{"formula": "akimotoite (MgO₃Si)", "sg": "#148", "case": "ε_[1-100] = +0.75%, uniaxial", "xc": "r²SCAN", "elastic strain energy [meV/atom]": 0.592, "axial stress under uniaxial loading (tensile positive) [GPa]": 2.878}
{"formula": "Hg2Zn3S2Te3", "sg": "R3m", "case": "+1% biaxial strain in the (10-10) plane, other dimensions held", "xc": "GGA-PBEsol", "elastic strain energy [meV/atom]": 1.967, "half-trace of the in-plane stress tensor (compression negative) [GPa]": 1.165}
{"formula": "BiBr₆Li₂Na", "sg": "#148", "case": "+0.75% isotropic strain within the (0001) plane", "xc": "r²SCAN", "elastic strain energy [meV/atom]": 0.408, "half-trace of the in-plane stress tensor (compression negative) [GPa]": 0.296}
{"formula": "CdGa₄P₄Se", "sg": "#160", "case": "ε_[0001] = +0.5%, uniaxial", "xc": "MACE-MPA-0 (machine-learned potential)", "elastic strain energy [meV/atom]": 0.200, "axial stress under uniaxial loading (tensile positive) [GPa]": 0.575}
{"formula": "PtS", "sg": "P42/mmc", "case": "+1% uniaxial strain along [100]", "xc": "r²SCAN", "elastic strain energy [meV/atom]": 0.954, "axial stress under uniaxial loading (tensile positive) [GPa]": 1.641}
{"formula": "AlAsGa₂P₂", "sg": "#156", "case": "+2.4% isotropic strain within the (0001) plane", "xc": "GFN1-xTB (tight binding)", "elastic strain energy [meV/atom]": 10.71, "half-trace of the in-plane stress tensor (compression negative) [GPa]": 3.126}
{"formula": "Mg3ZnO4", "sg": "P4/mmm", "case": "-3% uniaxial strain along [100]", "xc": "GGA-PBEsol", "elastic strain energy [meV/atom]": 8.352, "axial stress under uniaxial loading (tensile positive) [GPa]": -9.222}
{"formula": "CGe₃Si₆", "sg": "#8", "case": "ε_[001] = +3%, uniaxial", "xc": "MACE-MPA-0 (machine-learned potential)", "elastic strain energy [meV/atom]": 7.201, "axial stress under uniaxial loading (tensile positive) [GPa]": 3.995}
{"formula": "Heusler Co₂GaMn", "case": "+2% biaxial strain in (111), no Poisson relaxation", "xc": "HSE", "remark": "doubtful", "elastic strain energy [meV/atom]": 9.124, "half-trace of the in-plane stress tensor (compression negative) [GPa]": 5.142}
{"formula": "MgCdZnO3", "sg": "P3m1", "case": "-1.5% biaxial strain in the (0001) plane, other dimensions held", "xc": "r²SCAN", "elastic strain energy [meV/atom]": 5.278, "half-trace of the in-plane stress tensor (compression negative) [GPa]": -4.184}
{"formula": "ordered ZnS₀.₅Te₀.₅", "sg": "#156", "case": "ε_[0001] = -1.5%, uniaxial", "xc": "r²SCAN", "elastic strain energy [meV/atom]": 1.789, "axial stress under uniaxial loading (tensile positive) [GPa]": -1.566}
{"formula": "In2GaAlO6", "sg": "P-6m2", "case": "+0.8% biaxial strain in the (0001) plane", "xc": "GGA-PBEsol", "elastic strain energy [meV/atom]": 1.376, "half-trace of the in-plane stress tensor (compression negative) [GPa]": 2.447}
{"formula": "Cl₃Cs₂Tl", "sg": "#71", "case": "+1.5% isotropic strain within the (001) plane", "xc": "GGA-PBEsol", "elastic strain energy [meV/atom]": 1.350, "half-trace of the in-plane stress tensor (compression negative) [GPa]": 0.375}
{"formula": "CuPd₂Sn₄", "sg": "#166", "case": "+3.6% [0001]/[1-100] shear strain", "xc": "PET-OMAD-S (machine-learned potential)", "elastic strain energy [meV/atom]": 2.974, "τ_shear [GPa]": 1.292}
{"formula": "BrH₄ILi₂O₂", "sg": "#25", "case": "ε_[001] = +0.5%, uniaxial", "xc": "GGA-PBEsol", "elastic strain energy [meV/atom]": 0.018, "axial stress under uniaxial loading (tensile positive) [GPa]": 0.174}
{"formula": "AuCdCsSe₂", "sg": "#67", "case": "+1.5% isotropic strain within the (001) plane", "xc": "WC", "elastic strain energy [meV/atom]": 0.862, "half-trace of the in-plane stress tensor (compression negative) [GPa]": 0.336}
{"formula": "rock-salt FNa", "case": "-1.5% isotropic strain within the (111) plane", "xc": "PET-OMat-S+D3(BJ) (machine-learned potential)", "elastic strain energy [meV/atom]": 1.686, "half-trace of the in-plane stress tensor (compression negative) [GPa]": -1.481}
{"formula": "beta-Si3N4", "sg": "P63/m", "case": "+3.38% shear strain between [0001] and [11-20]", "xc": "r²SCAN", "elastic strain energy [meV/atom]": 4.052, "τ_shear [GPa]": 3.692}
{"formula": "Cd4ZnSTe4", "sg": "R3m", "case": "-1% biaxial strain in the (11-20) plane", "xc": "PET-MAD-S 1.6 (machine-learned potential)", "elastic strain energy [meV/atom]": 1.511, "half-trace of the in-plane stress tensor (compression negative) [GPa]": -0.735}
{"formula": "Cu₈NiPt", "sg": "#83", "case": "+0.8% isotropic strain within the (001) plane", "xc": "GGA-PBEsol", "elastic strain energy [meV/atom]": 0.653, "half-trace of the in-plane stress tensor (compression negative) [GPa]": 1.091}
{"formula": "rock-salt AsIn", "case": "uniaxially strained by -4.5% along [110], zero transverse strain", "xc": "optB88-vdW", "remark": "doubtful", "elastic strain energy [meV/atom]": 16.37}
{"formula": "Br₅Cs₂ITi", "sg": "#107", "case": "+0.5% isotropic strain within the (110) plane", "xc": "GGA-PBEsol", "elastic strain energy [meV/atom]": 0.087, "half-trace of the in-plane stress tensor (compression negative) [GPa]": 0.079}
{"formula": "BiBr₆CsNa₂", "sg": "#146", "case": "+2.4% biaxial strain in (0001), no Poisson relaxation", "xc": "GGA-PBEsol", "elastic strain energy [meV/atom]": 3.567, "half-trace of the in-plane stress tensor (compression negative) [GPa]": 0.645}
{"formula": "sphalerite SeZn", "case": "-1% isotropic strain within the (110) plane", "xc": "GGA-PBEsol", "elastic strain energy [meV/atom]": 1.960, "half-trace of the in-plane stress tensor (compression negative) [GPa]": -1.230}
{"formula": "CdMgSSe", "sg": "#160", "case": "-0.75% isotropic strain within the (0001) plane", "xc": "r²SCAN", "elastic strain energy [meV/atom]": 0.860, "half-trace of the in-plane stress tensor (compression negative) [GPa]": -0.719}
{"formula": "ferroelectric LiNbO₃", "sg": "#161", "case": "-2% isotropic strain within the (0001) plane", "xc": "GGA-PBEsol", "elastic strain energy [meV/atom]": 6.006, "half-trace of the in-plane stress tensor (compression negative) [GPa]": -4.744}
{"formula": "Heusler AlCo₂Ti", "case": "+3.6% isotropic strain within the (001) plane", "xc": "EAM (force field)", "elastic strain energy [meV/atom]": 0.919, "half-trace of the in-plane stress tensor (compression negative) [GPa]": 0.837}
{"formula": "4H-SZn", "sg": "#186", "case": "ε_[0001] = -0.5%, uniaxial", "xc": "DFT-LDA", "elastic strain energy [meV/atom]": 0.259, "axial stress under uniaxial loading (tensile positive) [GPa]": -0.666}
{"formula": "ScAlPAs", "sg": "R3m", "case": "-0.5% biaxial strain in the (11-20) plane", "xc": "r²SCAN", "elastic strain energy [meV/atom]": 0.447, "half-trace of the in-plane stress tensor (compression negative) [GPa]": -0.586}
{"formula": "Al4PAs2Sb", "sg": "P-42m", "case": "+1.2% uniaxial strain along [110]", "xc": "r²SCAN", "elastic strain energy [meV/atom]": 1.166, "axial stress under uniaxial loading (tensile positive) [GPa]": 1.308}
{"formula": "F₂O₃Te₂", "sg": "#2", "case": "+2% biaxial strain in (001), no Poisson relaxation", "xc": "r²SCAN+D3(BJ)", "elastic strain energy [meV/atom]": 2.627, "half-trace of the in-plane stress tensor (compression negative) [GPa]": 1.367}
{"formula": "AgCuCdSnSeS3", "sg": "P1", "case": "-3% biaxial strain in the (010) plane", "xc": "GGA-PBEsol", "elastic strain energy [meV/atom]": 9.742, "half-trace of the in-plane stress tensor (compression negative) [GPa]": -2.249}